Q: What does a dielectric-dependent hybrid + spin-orbit coupling give for Na0.5Ag0.5NbO3/KNbO3 on SrTiO3(001) (remark: this method failed a lab check: barrier for electrons)?
A: The band offset CBM(KNbO3) − CBM(Na0.5Ag0.5NbO3) is -0.229 eV.

Q: What does r²SCAN+rVV10 give for P42/mnm GeO2(100) on Cmc21 Y3GaO6(110)?
A: The work of separation W_sep is 1.24 J/m^2, the minimum interfacial distance is 1.89 Å and the interface dipole potential is 1.97 eV.